Relaxed structures from a DFT study of IrCp(CO)2 adsorbed on Ir(111) precovered with 7.4 O per nm²

They can include metastable forms and reference structures, such as a clean host or a free molecule. Learned potentials proposed many of the starting structures, and made any amorphous part.

A slab (C7H5Ir151O14), relaxed in rev-vdW-DF2 with the first 100 atoms held:
177
Lattice="13.643 0 0 -6.8215 11.8152 0 0 0 30" pbc="T T F"
Ir 1.364 0.788 6
Ir 4.093 0.788 6
Ir 6.821 0.788 6
Ir 9.55 0.788 6
Ir 12.279 0.788 6
Ir 0 3.151 6
Ir 2.729 3.151 6
Ir 5.457 3.151 6
Ir 8.186 3.151 6
Ir 10.914 3.151 6
Ir -1.364 5.514 6
Ir 1.364 5.514 6
Ir 4.093 5.514 6
Ir 6.822 5.514 6
Ir 9.55 5.514 6
Ir -2.729 7.877 6
Ir 0 7.877 6
Ir 2.729 7.877 6
Ir 5.457 7.877 6
Ir 8.186 7.877 6
Ir -4.093 10.24 6
Ir -1.364 10.24 6
Ir 1.364 10.24 6
Ir 4.093 10.24 6
Ir 6.822 10.24 6
Ir 0 0 8.228
Ir 2.729 0 8.228
Ir 5.457 0 8.228
Ir 8.186 0 8.228
Ir 10.914 0 8.228
Ir -1.364 2.363 8.228
Ir 1.364 2.363 8.228
Ir 4.093 2.363 8.228
Ir 6.822 2.363 8.228
Ir 9.55 2.363 8.228
Ir -2.729 4.726 8.228
Ir 0 4.726 8.228
Ir 2.729 4.726 8.228
Ir 5.457 4.726 8.228
Ir 8.186 4.726 8.228
Ir -4.093 7.089 8.228
Ir -1.364 7.089 8.228
Ir 1.364 7.089 8.228
Ir 4.093 7.089 8.228
Ir 6.821 7.089 8.228
Ir -5.457 9.452 8.228
Ir -2.729 9.452 8.228
Ir 0 9.452 8.228
Ir 2.729 9.452 8.228
Ir 5.457 9.452 8.228
Ir 0 1.575 10.456
Ir 2.729 1.575 10.456
Ir 5.457 1.575 10.456
Ir 8.186 1.575 10.456
Ir 10.914 1.575 10.456
Ir -1.364 3.938 10.456
Ir 1.364 3.938 10.456
Ir 4.093 3.938 10.456
Ir 6.822 3.938 10.456
Ir 9.55 3.938 10.456
Ir -2.729 6.301 10.456
Ir 0 6.301 10.456
Ir 2.729 6.301 10.456
Ir 5.457 6.301 10.456
Ir 8.186 6.301 10.456
Ir -4.093 8.665 10.456
Ir -1.364 8.665 10.456
Ir 1.364 8.665 10.456
Ir 4.093 8.665 10.456
Ir 6.821 8.665 10.456
Ir -5.457 11.027 10.456
Ir -2.729 11.027 10.456
Ir 0 11.027 10.456
Ir 2.729 11.027 10.456
Ir 5.457 11.027 10.456
Ir 1.364 0.788 12.684
Ir 4.093 0.788 12.684
Ir 6.821 0.788 12.684
Ir 9.55 0.788 12.684
Ir 12.279 0.788 12.684
Ir 0 3.151 12.684
Ir 2.729 3.151 12.684
Ir 5.457 3.151 12.684
Ir 8.186 3.151 12.684
Ir 10.914 3.151 12.684
Ir -1.364 5.514 12.684
Ir 1.364 5.514 12.684
Ir 4.093 5.514 12.684
Ir 6.822 5.514 12.684
Ir 9.55 5.514 12.684
Ir -2.729 7.877 12.684
Ir 0 7.877 12.684
Ir 2.729 7.877 12.684
Ir 5.457 7.877 12.684
Ir 8.186 7.877 12.684
Ir -4.093 10.24 12.684
Ir -1.364 10.24 12.684
Ir 1.364 10.24 12.684
Ir 4.093 10.24 12.684
Ir 6.822 10.24 12.684
Ir 0.008 0.014 14.913
Ir 8.188 0.014 14.928
Ir 1.365 2.351 14.908
Ir 4.09 2.373 14.869
Ir 6.82 2.357 14.907
Ir 9.56 2.38 14.912
Ir 12.268 2.379 14.925
Ir 0.007 4.736 14.864
Ir 2.726 4.728 14.902
Ir 5.458 4.729 14.904
Ir 8.176 4.75 14.894
Ir 10.913 4.716 14.926
Ir -4.079 7.099 14.927
Ir -1.374 7.096 14.909
Ir 4.091 7.091 14.914
Ir 0.005 9.448 14.854
Ir 5.465 9.443 14.929
Ir -2.739 9.459 14.935
Ir 2.723 9.463 14.871
Ir 8.182 9.452 14.863
Ir -4.11 11.809 14.88
Ir -1.38 11.802 14.902
Ir 4.1 11.814 14.914
Ir 1.383 7.096 14.986
Ir 6.809 7.087 14.963
Ir 4.092 3.959 17.042
Ir 2.744 1.604 17.103
Ir 5.446 1.585 17.075
Ir 1.397 3.913 17.088
Ir 6.777 3.918 17.086
Ir -0.007 6.308 17.102
Ir -1.336 8.677 17.089
Ir 4.056 8.689 17.059
Ir -2.707 11.048 17.148
Ir -0.031 11.03 17.1
Ir 2.719 10.994 17.145
Ir 5.454 10.996 17.133
Ir 8.096 1.546 17.175
Ir 0.096 1.585 17.172
Ir 10.887 1.639 17.173
Ir -1.385 3.927 17.222
Ir 9.569 3.906 17.184
Ir 8.146 6.288 17.153
Ir -2.689 6.366 17.175
Ir 1.353 8.635 17.232
Ir -4.019 8.666 17.212
Ir 6.777 8.657 17.172
Ir -5.452 11.076 17.221
Ir 2.639 6.26 17.348
Ir 5.468 6.296 17.32
O 9.496 0.77 18.441
O 12.283 0.792 18.391
O 9.548 5.518 18.426
O 8.184 7.877 18.424
O 4.12 0.87 18.45
O 0.099 3.186 18.479
O 8.079 3.165 18.464
O -1.303 5.57 18.48
O 2.785 9.411 18.498
O -0.075 9.502 18.473
O 6.773 10.229 18.472
O -4.041 10.265 18.467
C 5.406 6.745 19.244
C 2.504 6.508 19.28
Ir 4.106 5.127 19.395
H 3.095 2.324 19.991
H 5.78 2.707 20.06
O 5.832 7.458 20.082
O 1.907 7.025 20.156
C 3.609 3.153 20.469
C 5.027 3.352 20.506
C 2.993 4.255 21.144
C 5.281 4.567 21.229
H 1.922 4.41 21.255
H 6.261 5.003 21.408
C 4.028 5.122 21.639
H 3.881 6.054 22.179

A slab (C7H5Ir151O14), relaxed in rev-vdW-DF2 with the first 100 atoms held:
177
Lattice="13.643 0 0 -6.8215 11.8152 0 0 0 30" pbc="T T F"
Ir 1.364 0.788 6
Ir 4.093 0.788 6
Ir 6.821 0.788 6
Ir 9.55 0.788 6
Ir 12.279 0.788 6
Ir 0 3.151 6
Ir 2.729 3.151 6
Ir 5.457 3.151 6
Ir 8.186 3.151 6
Ir 10.914 3.151 6
Ir -1.364 5.514 6
Ir 1.364 5.514 6
Ir 4.093 5.514 6
Ir 6.822 5.514 6
Ir 9.55 5.514 6
Ir -2.729 7.877 6
Ir 0 7.877 6
Ir 2.729 7.877 6
Ir 5.457 7.877 6
Ir 8.186 7.877 6
Ir -4.093 10.24 6
Ir -1.364 10.24 6
Ir 1.364 10.24 6
Ir 4.093 10.24 6
Ir 6.822 10.24 6
Ir 0 0 8.228
Ir 2.729 0 8.228
Ir 5.457 0 8.228
Ir 8.186 0 8.228
Ir 10.914 0 8.228
Ir -1.364 2.363 8.228
Ir 1.364 2.363 8.228
Ir 4.093 2.363 8.228
Ir 6.822 2.363 8.228
Ir 9.55 2.363 8.228
Ir -2.729 4.726 8.228
Ir 0 4.726 8.228
Ir 2.729 4.726 8.228
Ir 5.457 4.726 8.228
Ir 8.186 4.726 8.228
Ir -4.093 7.089 8.228
Ir -1.364 7.089 8.228
Ir 1.364 7.089 8.228
Ir 4.093 7.089 8.228
Ir 6.821 7.089 8.228
Ir -5.457 9.452 8.228
Ir -2.729 9.452 8.228
Ir 0 9.452 8.228
Ir 2.729 9.452 8.228
Ir 5.457 9.452 8.228
Ir 0 1.575 10.456
Ir 2.729 1.575 10.456
Ir 5.457 1.575 10.456
Ir 8.186 1.575 10.456
Ir 10.914 1.575 10.456
Ir -1.364 3.938 10.456
Ir 1.364 3.938 10.456
Ir 4.093 3.938 10.456
Ir 6.822 3.938 10.456
Ir 9.55 3.938 10.456
Ir -2.729 6.301 10.456
Ir 0 6.301 10.456
Ir 2.729 6.301 10.456
Ir 5.457 6.301 10.456
Ir 8.186 6.301 10.456
Ir -4.093 8.665 10.456
Ir -1.364 8.665 10.456
Ir 1.364 8.665 10.456
Ir 4.093 8.665 10.456
Ir 6.821 8.665 10.456
Ir -5.457 11.027 10.456
Ir -2.729 11.027 10.456
Ir 0 11.027 10.456
Ir 2.729 11.027 10.456
Ir 5.457 11.027 10.456
Ir 1.364 0.788 12.684
Ir 4.093 0.788 12.684
Ir 6.821 0.788 12.684
Ir 9.55 0.788 12.684
Ir 12.279 0.788 12.684
Ir 0 3.151 12.684
Ir 2.729 3.151 12.684
Ir 5.457 3.151 12.684
Ir 8.186 3.151 12.684
Ir 10.914 3.151 12.684
Ir -1.364 5.514 12.684
Ir 1.364 5.514 12.684
Ir 4.093 5.514 12.684
Ir 6.822 5.514 12.684
Ir 9.55 5.514 12.684
Ir -2.729 7.877 12.684
Ir 0 7.877 12.684
Ir 2.729 7.877 12.684
Ir 5.457 7.877 12.684
Ir 8.186 7.877 12.684
Ir -4.093 10.24 12.684
Ir -1.364 10.24 12.684
Ir 1.364 10.24 12.684
Ir 4.093 10.24 12.684
Ir 6.822 10.24 12.684
Ir 2.729 0.016 14.92
Ir 8.161 0.02 14.893
Ir 10.935 0.006 14.928
Ir 9.55 2.343 14.922
Ir 1.366 2.361 14.931
Ir 4.105 2.378 14.922
Ir 6.809 2.373 14.91
Ir 12.28 2.357 14.916
Ir 0.009 4.724 14.911
Ir 2.73 4.724 14.864
Ir 5.453 4.707 14.924
Ir 8.184 4.747 14.885
Ir 10.893 4.707 14.88
Ir -4.097 7.098 14.927
Ir -1.357 7.102 14.913
Ir 1.367 7.088 14.933
Ir 4.087 7.065 14.907
Ir 6.797 7.087 14.896
Ir -2.736 9.448 14.942
Ir 0.011 9.471 14.905
Ir 2.724 9.453 14.902
Ir 5.465 9.457 14.907
Ir 8.171 9.458 14.859
Ir -1.378 11.813 14.889
Ir 6.808 11.806 14.912
Ir 4.131 8.673 17.047
Ir 2.736 11.034 17.047
Ir -0.026 1.529 17.105
Ir 8.261 1.548 17.146
Ir -1.399 3.929 17.055
Ir 9.563 3.926 17.088
Ir -2.779 6.267 17.105
Ir 6.779 8.68 17.127
Ir -5.494 11.028 17.096
Ir 2.663 1.572 17.156
Ir 5.493 1.644 17.194
Ir 1.322 3.885 17.181
Ir 4.138 3.916 17.214
Ir 6.808 3.905 17.177
Ir -0.02 6.292 17.199
Ir 2.765 6.338 17.193
Ir 8.241 6.301 17.165
Ir 5.444 6.357 17.157
Ir -4.08 8.616 17.194
Ir -1.378 8.626 17.165
Ir 1.469 8.716 17.173
Ir -2.74 11.032 17.197
Ir 0.079 11.042 17.171
Ir 10.923 1.579 17.295
Ir 5.5 10.986 17.277
O 4.071 0.831 18.42
O 8.283 3.157 18.449
O 1.371 5.492 18.424
O 6.842 5.532 18.407
O 0.072 7.937 18.426
O -4.208 10.234 18.441
O -1.307 10.216 18.416
O 6.891 0.804 18.468
O 2.68 3.116 18.469
O -1.49 5.457 18.454
O 4.118 5.555 18.478
O 8.113 7.916 18.453
C -0.507 1.268 19.168
Ir 3.479 9.939 19.247
C 11.878 2.057 19.27
C 5.87 11.643 19.323
C 10.761 1.193 19.485
H -1.768 3.117 19.532
H 0.357 1.606 19.758
H 6.59 10.963 19.792
H 9.803 1.56 19.86
C 4.488 11.676 19.924
C 4.389 8.731 20.405
C 2.008 10.286 20.356
O 1.071 10.449 21.007
H 4.496 11.625 21.028
O 4.941 7.979 21.081

A slab (C7H5Ir151O14), relaxed in rev-vdW-DF2 with the first 100 atoms held:
177
Lattice="13.643 0 0 -6.8215 11.8152 0 0 0 30" pbc="T T F"
Ir 1.364 0.788 6
Ir 4.093 0.788 6
Ir 6.821 0.788 6
Ir 9.55 0.788 6
Ir 12.279 0.788 6
Ir 0 3.151 6
Ir 2.729 3.151 6
Ir 5.457 3.151 6
Ir 8.186 3.151 6
Ir 10.914 3.151 6
Ir -1.364 5.514 6
Ir 1.364 5.514 6
Ir 4.093 5.514 6
Ir 6.822 5.514 6
Ir 9.55 5.514 6
Ir -2.729 7.877 6
Ir 0 7.877 6
Ir 2.729 7.877 6
Ir 5.457 7.877 6
Ir 8.186 7.877 6
Ir -4.093 10.24 6
Ir -1.364 10.24 6
Ir 1.364 10.24 6
Ir 4.093 10.24 6
Ir 6.822 10.24 6
Ir 0 0 8.228
Ir 2.729 0 8.228
Ir 5.457 0 8.228
Ir 8.186 0 8.228
Ir 10.914 0 8.228
Ir -1.364 2.363 8.228
Ir 1.364 2.363 8.228
Ir 4.093 2.363 8.228
Ir 6.822 2.363 8.228
Ir 9.55 2.363 8.228
Ir -2.729 4.726 8.228
Ir 0 4.726 8.228
Ir 2.729 4.726 8.228
Ir 5.457 4.726 8.228
Ir 8.186 4.726 8.228
Ir -4.093 7.089 8.228
Ir -1.364 7.089 8.228
Ir 1.364 7.089 8.228
Ir 4.093 7.089 8.228
Ir 6.821 7.089 8.228
Ir -5.457 9.452 8.228
Ir -2.729 9.452 8.228
Ir 0 9.452 8.228
Ir 2.729 9.452 8.228
Ir 5.457 9.452 8.228
Ir 0 1.575 10.456
Ir 2.729 1.575 10.456
Ir 5.457 1.575 10.456
Ir 8.186 1.575 10.456
Ir 10.914 1.575 10.456
Ir -1.364 3.938 10.456
Ir 1.364 3.938 10.456
Ir 4.093 3.938 10.456
Ir 6.822 3.938 10.456
Ir 9.55 3.938 10.456
Ir -2.729 6.301 10.456
Ir 0 6.301 10.456
Ir 2.729 6.301 10.456
Ir 5.457 6.301 10.456
Ir 8.186 6.301 10.456
Ir -4.093 8.665 10.456
Ir -1.364 8.665 10.456
Ir 1.364 8.665 10.456
Ir 4.093 8.665 10.456
Ir 6.821 8.665 10.456
Ir -5.457 11.027 10.456
Ir -2.729 11.027 10.456
Ir 0 11.027 10.456
Ir 2.729 11.027 10.456
Ir 5.457 11.027 10.456
Ir 1.364 0.788 12.684
Ir 4.093 0.788 12.684
Ir 6.821 0.788 12.684
Ir 9.55 0.788 12.684
Ir 12.279 0.788 12.684
Ir 0 3.151 12.684
Ir 2.729 3.151 12.684
Ir 5.457 3.151 12.684
Ir 8.186 3.151 12.684
Ir 10.914 3.151 12.684
Ir -1.364 5.514 12.684
Ir 1.364 5.514 12.684
Ir 4.093 5.514 12.684
Ir 6.822 5.514 12.684
Ir 9.55 5.514 12.684
Ir -2.729 7.877 12.684
Ir 0 7.877 12.684
Ir 2.729 7.877 12.684
Ir 5.457 7.877 12.684
Ir 8.186 7.877 12.684
Ir -4.093 10.24 12.684
Ir -1.364 10.24 12.684
Ir 1.364 10.24 12.684
Ir 4.093 10.24 12.684
Ir 6.822 10.24 12.684
Ir 0.013 0.017 14.912
Ir 8.187 0.004 14.918
Ir -1.363 2.385 14.892
Ir 1.365 2.356 14.91
Ir 4.09 2.379 14.865
Ir 6.806 2.364 14.885
Ir 9.555 2.373 14.905
Ir 2.728 4.732 14.906
Ir 5.459 4.736 14.906
Ir 8.178 4.749 14.893
Ir 10.908 4.716 14.925
Ir 0.004 4.75 14.899
Ir -4.08 7.103 14.926
Ir -1.381 7.103 14.916
Ir 1.368 7.079 14.945
Ir 4.096 7.092 14.924
Ir 2.713 9.438 14.861
Ir 5.466 9.447 14.934
Ir -5.457 9.453 14.865
Ir -2.726 9.457 14.948
Ir 0.004 9.451 14.886
Ir -4.096 11.798 14.917
Ir -1.379 11.811 14.884
Ir 4.089 11.805 14.91
Ir 6.808 7.089 14.961
Ir 4.096 3.965 17.043
Ir 8.168 1.544 17.092
Ir 2.737 1.632 17.093
Ir 5.447 1.635 17.08
Ir 10.887 1.578 17.105
Ir 1.4 3.932 17.089
Ir 6.8 3.91 17.093
Ir 4.069 8.707 17.08
Ir 2.689 11.027 17.099
Ir 5.421 11.037 17.128
Ir 0.042 11.11 17.123
Ir 0.068 1.586 17.176
Ir 9.574 3.838 17.183
Ir -1.389 3.907 17.187
Ir -2.723 6.348 17.172
Ir 0.038 6.297 17.154
Ir 8.139 6.273 17.151
Ir -4.038 8.649 17.217
Ir -1.375 8.669 17.202
Ir 1.418 8.674 17.155
Ir 6.783 8.659 17.175
Ir -5.467 11.085 17.215
Ir -2.708 11.081 17.222
Ir 5.483 6.305 17.326
Ir 2.692 6.267 17.351
O 12.209 0.82 18.423
O -1.354 5.513 18.449
O 9.529 5.465 18.411
O 0.021 7.9 18.445
O 8.18 7.86 18.434
O -1.234 10.314 18.441
O 6.754 10.25 18.45
O 4.106 0.941 18.455
O 8.112 3.07 18.464
O 0.089 3.182 18.472
O 2.791 9.526 18.493
O -4.106 10.259 18.465
C 2.618 6.588 19.278
C 5.477 6.71 19.253
Ir 4.136 5.11 19.392
H 2.896 2.428 20.046
H 5.606 2.557 20.023
O 5.922 7.389 20.109
O 2.106 7.169 20.165
C 3.503 3.206 20.501
C 4.934 3.273 20.489
C 3.016 4.359 21.196
C 5.324 4.466 21.183
H 1.969 4.614 21.344
H 6.346 4.813 21.32
C 4.14 5.133 21.64
H 4.099 6.08 22.171

A slab (C7H5Ir151O14), relaxed in rev-vdW-DF2 with the first 100 atoms held:
177
Lattice="13.643 0 0 -6.8215 11.8152 0 0 0 30" pbc="T T F"
Ir 1.364 0.788 6
Ir 4.093 0.788 6
Ir 6.821 0.788 6
Ir 9.55 0.788 6
Ir 12.279 0.788 6
Ir 0 3.151 6
Ir 2.729 3.151 6
Ir 5.457 3.151 6
Ir 8.186 3.151 6
Ir 10.914 3.151 6
Ir -1.364 5.514 6
Ir 1.364 5.514 6
Ir 4.093 5.514 6
Ir 6.822 5.514 6
Ir 9.55 5.514 6
Ir -2.729 7.877 6
Ir 0 7.877 6
Ir 2.729 7.877 6
Ir 5.457 7.877 6
Ir 8.186 7.877 6
Ir -4.093 10.24 6
Ir -1.364 10.24 6
Ir 1.364 10.24 6
Ir 4.093 10.24 6
Ir 6.822 10.24 6
Ir 0 0 8.228
Ir 2.729 0 8.228
Ir 5.457 0 8.228
Ir 8.186 0 8.228
Ir 10.914 0 8.228
Ir -1.364 2.363 8.228
Ir 1.364 2.363 8.228
Ir 4.093 2.363 8.228
Ir 6.822 2.363 8.228
Ir 9.55 2.363 8.228
Ir -2.729 4.726 8.228
Ir 0 4.726 8.228
Ir 2.729 4.726 8.228
Ir 5.457 4.726 8.228
Ir 8.186 4.726 8.228
Ir -4.093 7.089 8.228
Ir -1.364 7.089 8.228
Ir 1.364 7.089 8.228
Ir 4.093 7.089 8.228
Ir 6.821 7.089 8.228
Ir -5.457 9.452 8.228
Ir -2.729 9.452 8.228
Ir 0 9.452 8.228
Ir 2.729 9.452 8.228
Ir 5.457 9.452 8.228
Ir 0 1.575 10.456
Ir 2.729 1.575 10.456
Ir 5.457 1.575 10.456
Ir 8.186 1.575 10.456
Ir 10.914 1.575 10.456
Ir -1.364 3.938 10.456
Ir 1.364 3.938 10.456
Ir 4.093 3.938 10.456
Ir 6.822 3.938 10.456
Ir 9.55 3.938 10.456
Ir -2.729 6.301 10.456
Ir 0 6.301 10.456
Ir 2.729 6.301 10.456
Ir 5.457 6.301 10.456
Ir 8.186 6.301 10.456
Ir -4.093 8.665 10.456
Ir -1.364 8.665 10.456
Ir 1.364 8.665 10.456
Ir 4.093 8.665 10.456
Ir 6.821 8.665 10.456
Ir -5.457 11.027 10.456
Ir -2.729 11.027 10.456
Ir 0 11.027 10.456
Ir 2.729 11.027 10.456
Ir 5.457 11.027 10.456
Ir 1.364 0.788 12.684
Ir 4.093 0.788 12.684
Ir 6.821 0.788 12.684
Ir 9.55 0.788 12.684
Ir 12.279 0.788 12.684
Ir 0 3.151 12.684
Ir 2.729 3.151 12.684
Ir 5.457 3.151 12.684
Ir 8.186 3.151 12.684
Ir 10.914 3.151 12.684
Ir -1.364 5.514 12.684
Ir 1.364 5.514 12.684
Ir 4.093 5.514 12.684
Ir 6.822 5.514 12.684
Ir 9.55 5.514 12.684
Ir -2.729 7.877 12.684
Ir 0 7.877 12.684
Ir 2.729 7.877 12.684
Ir 5.457 7.877 12.684
Ir 8.186 7.877 12.684
Ir -4.093 10.24 12.684
Ir -1.364 10.24 12.684
Ir 1.364 10.24 12.684
Ir 4.093 10.24 12.684
Ir 6.822 10.24 12.684
Ir 2.724 0.027 14.889
Ir 8.163 0.016 14.898
Ir 10.945 0.006 14.909
Ir 9.554 2.344 14.921
Ir -1.364 2.36 14.918
Ir 1.375 2.366 14.931
Ir 4.106 2.376 14.922
Ir 6.811 2.371 14.911
Ir 0.015 4.71 14.886
Ir 2.728 4.726 14.869
Ir 5.453 4.708 14.928
Ir 8.185 4.742 14.891
Ir 10.895 4.72 14.898
Ir -4.09 7.091 14.945
Ir -1.35 7.092 14.918
Ir 4.081 7.067 14.906
Ir 6.796 7.082 14.898
Ir -2.732 9.442 14.945
Ir 5.464 9.448 14.909
Ir -5.458 9.452 14.879
Ir -0.004 9.463 14.874
Ir 2.726 9.452 14.908
Ir -1.37 11.81 14.916
Ir 6.814 11.809 14.91
Ir 1.371 7.099 14.951
Ir 2.754 11.052 17.042
Ir -0.025 1.547 17.116
Ir 8.251 1.548 17.143
Ir -1.381 3.922 17.054
Ir 9.564 3.92 17.103
Ir -1.263 8.713 17.134
Ir 4.126 8.688 17.071
Ir 6.76 8.681 17.119
Ir -5.48 11.058 17.087
Ir 2.664 1.574 17.162
Ir 5.487 1.622 17.178
Ir 1.326 3.897 17.197
Ir 4.13 3.91 17.222
Ir 6.793 3.895 17.182
Ir -2.772 6.189 17.171
Ir -0.006 6.296 17.151
Ir 8.213 6.291 17.169
Ir 2.735 6.362 17.207
Ir 5.422 6.358 17.16
Ir -4.153 8.698 17.212
Ir 1.406 8.69 17.186
Ir -2.729 11.015 17.152
Ir 0.03 10.97 17.156
Ir 5.508 11.004 17.171
Ir 10.91 1.56 17.29
O -2.664 7.847 18.349
O 6.874 0.744 18.437
O 4.092 0.788 18.413
O 1.345 5.531 18.447
O 6.816 5.522 18.414
O 2.693 3.116 18.483
O 8.27 3.154 18.454
O -1.389 5.428 18.463
O 4.092 5.559 18.474
O 8.068 7.914 18.454
O -4.176 10.312 18.455
O 0.057 9.415 18.559
C -0.552 1.158 19.163
C 5.811 11.527 19.248
C 11.839 1.95 19.285
Ir 3.267 9.855 19.261
C 10.718 1.089 19.471
H 11.845 3.006 19.562
H 6.522 10.826 19.7
H 0.311 1.462 19.773
H 9.76 1.452 19.85
C 4.427 11.546 19.856
C 4.134 8.61 20.406
C 1.938 10.399 20.47
H 4.472 11.483 20.959
O 4.693 7.856 21.073
O 1.104 10.688 21.211

A slab (C7H5Ir151O14), relaxed in rev-vdW-DF2 with the first 100 atoms held:
177
Lattice="13.643 0 0 -6.8215 11.8152 0 0 0 30" pbc="T T F"
Ir 1.364 0.788 6
Ir 4.093 0.788 6
Ir 6.821 0.788 6
Ir 9.55 0.788 6
Ir 12.279 0.788 6
Ir 0 3.151 6
Ir 2.729 3.151 6
Ir 5.457 3.151 6
Ir 8.186 3.151 6
Ir 10.914 3.151 6
Ir -1.364 5.514 6
Ir 1.364 5.514 6
Ir 4.093 5.514 6
Ir 6.822 5.514 6
Ir 9.55 5.514 6
Ir -2.729 7.877 6
Ir 0 7.877 6
Ir 2.729 7.877 6
Ir 5.457 7.877 6
Ir 8.186 7.877 6
Ir -4.093 10.24 6
Ir -1.364 10.24 6
Ir 1.364 10.24 6
Ir 4.093 10.24 6
Ir 6.822 10.24 6
Ir 0 0 8.228
Ir 2.729 0 8.228
Ir 5.457 0 8.228
Ir 8.186 0 8.228
Ir 10.914 0 8.228
Ir -1.364 2.363 8.228
Ir 1.364 2.363 8.228
Ir 4.093 2.363 8.228
Ir 6.822 2.363 8.228
Ir 9.55 2.363 8.228
Ir -2.729 4.726 8.228
Ir 0 4.726 8.228
Ir 2.729 4.726 8.228
Ir 5.457 4.726 8.228
Ir 8.186 4.726 8.228
Ir -4.093 7.089 8.228
Ir -1.364 7.089 8.228
Ir 1.364 7.089 8.228
Ir 4.093 7.089 8.228
Ir 6.821 7.089 8.228
Ir -5.457 9.452 8.228
Ir -2.729 9.452 8.228
Ir 0 9.452 8.228
Ir 2.729 9.452 8.228
Ir 5.457 9.452 8.228
Ir 0 1.575 10.456
Ir 2.729 1.575 10.456
Ir 5.457 1.575 10.456
Ir 8.186 1.575 10.456
Ir 10.914 1.575 10.456
Ir -1.364 3.938 10.456
Ir 1.364 3.938 10.456
Ir 4.093 3.938 10.456
Ir 6.822 3.938 10.456
Ir 9.55 3.938 10.456
Ir -2.729 6.301 10.456
Ir 0 6.301 10.456
Ir 2.729 6.301 10.456
Ir 5.457 6.301 10.456
Ir 8.186 6.301 10.456
Ir -4.093 8.665 10.456
Ir -1.364 8.665 10.456
Ir 1.364 8.665 10.456
Ir 4.093 8.665 10.456
Ir 6.821 8.665 10.456
Ir -5.457 11.027 10.456
Ir -2.729 11.027 10.456
Ir 0 11.027 10.456
Ir 2.729 11.027 10.456
Ir 5.457 11.027 10.456
Ir 1.364 0.788 12.684
Ir 4.093 0.788 12.684
Ir 6.821 0.788 12.684
Ir 9.55 0.788 12.684
Ir 12.279 0.788 12.684
Ir 0 3.151 12.684
Ir 2.729 3.151 12.684
Ir 5.457 3.151 12.684
Ir 8.186 3.151 12.684
Ir 10.914 3.151 12.684
Ir -1.364 5.514 12.684
Ir 1.364 5.514 12.684
Ir 4.093 5.514 12.684
Ir 6.822 5.514 12.684
Ir 9.55 5.514 12.684
Ir -2.729 7.877 12.684
Ir 0 7.877 12.684
Ir 2.729 7.877 12.684
Ir 5.457 7.877 12.684
Ir 8.186 7.877 12.684
Ir -4.093 10.24 12.684
Ir -1.364 10.24 12.684
Ir 1.364 10.24 12.684
Ir 4.093 10.24 12.684
Ir 6.822 10.24 12.684
Ir 5.464 0.003 14.868
Ir 8.185 0.003 14.937
Ir 10.915 0.003 14.865
Ir 13.635 0.001 14.918
Ir 1.374 2.369 14.919
Ir 4.083 2.356 14.899
Ir 6.826 2.366 14.944
Ir 9.552 2.369 14.871
Ir 12.276 2.35 14.916
Ir -2.728 4.727 14.917
Ir -0.01 4.726 14.867
Ir 2.714 4.739 14.922
Ir 5.461 4.718 14.896
Ir 8.189 4.739 14.899
Ir -1.362 7.098 14.92
Ir 1.357 7.093 14.863
Ir 4.081 7.088 14.932
Ir 6.818 7.092 14.865
Ir 9.538 7.081 14.897
Ir -0.001 9.44 14.915
Ir 5.461 9.435 14.917
Ir -5.448 9.469 14.916
Ir -2.737 9.454 14.922
Ir 2.727 9.472 14.896
Ir -4.086 11.808 14.902
Ir 5.463 1.596 17.118
Ir 10.915 1.572 17.129
Ir -1.446 3.936 17.13
Ir 4.077 3.933 17.064
Ir 9.606 3.987 17.148
Ir -2.704 6.215 17.133
Ir -0.009 6.301 17.131
Ir 5.429 6.289 17.116
Ir 1.362 8.666 17.125
Ir 6.82 8.672 17.104
Ir -5.457 11.005 17.136
Ir 0.034 11.011 17.114
Ir 5.477 11.015 17.099
Ir -0.097 1.52 17.163
Ir 8.115 1.528 17.207
Ir 2.749 1.631 17.171
Ir 1.39 3.93 17.188
Ir 6.75 3.922 17.17
Ir 2.773 6.27 17.197
Ir 8.194 6.286 17.197
Ir -1.268 8.611 17.17
Ir 4.18 8.614 17.179
Ir -4.116 8.725 17.171
Ir -2.735 11.004 17.187
Ir 2.687 11.015 17.193
O 1.346 0.77 18.428
O -0.087 3.164 18.412
O 8.243 3.19 18.399
O -2.717 7.795 18.401
O 2.706 7.902 18.431
O 4.145 10.243 18.427
O 4.153 0.828 18.462
O 9.581 0.824 18.453
O 1.318 5.544 18.451
O 6.728 5.519 18.459
O 8.138 7.914 18.464
O -1.277 10.238 18.453
H -3.526 10.309 19.679
O 12.096 0.715 20.485
O 5.231 8.093 20.494
C 5.997 8.955 20.548
C 6.024 11.655 20.545
C -4.06 10.289 20.623
Ir 7.274 10.292 20.822
H -4.344 8.097 20.983
H 2.491 0.647 21.088
C -4.493 9.12 21.319
C -4.487 11.426 21.374
C -5.098 9.534 22.56
C -5.094 10.957 22.595
H 8.133 8.877 23.32
H -5.501 11.579 23.387
